First-principles data

[DFT-PBEsol] Ga3In2Bi5 (I-4m2), +2.4% biaxial strain in the (100) plane: volume per atom = 35.1 A^3/atom